According to PET-OMat-S+D3(BJ) (machine-learned potential), Al2TeSe (space group R3m, No. 160) has a bulk modulus B of 27 GPa.